Simulation summary

reaction Ru(acac)2(CO)2* → Ru(CH3C(O)CHC(CH2)O)(acac)(CO)2* + H* on Ru(0001) precovered with 12.6 Si per nm², 1.59 nm² cell, acac: acetylacetonate by r2SCAN+rVV10//rev-vdW-DF2 (remark: the same calculation in rev-vdW-DF2 missed its lab check on clean surfaces' barriers; the surface itself rearranges; an adsorbed state may be short-lived; the layer has a lower arrangement that the search missed; the barrier may be far too high, as the path may not begin at the reactant's lowest pose; the layer rearranges into a lower form than its reference; the search may have missed a lower arrangement of the layer; only an estimate, as no saddle converged) -> energy barrier for the surface reaction from the adsorbed initial state 0.31 eV
C–C scission C2(a) → 2 C(a) on the Mo(321) slab by optB88-vdW//rev-vdW-DF2 (remark: the same calculation in rev-vdW-DF2 missed its lab check) -> energy barrier for the surface reaction from the adsorbed initial state 1.66 eV
reaction cod* → cyclo[CCH2CH2CHCHCH2CH2CH]* + H* on Ir(111), cod: 1,5-cyclooctadiene by rev-vdW-DF2 (remark: this method missed its lab check) -> energy barrier for the surface reaction from the adsorbed initial state 0.13 eV, transition-state energy referenced to the vapour-phase reactant -1.95 eV
Rh(CH3C(O)CHC(CH2)O)(CO)2* → Rh(CO)2* + CH3C(O)CHC(CH2)O* on Rh(211) by RPBE//rev-vdW-DF2 (remark: an earlier saddle may be higher) -> energy barrier for the surface reaction from the adsorbed initial state 0.61 eV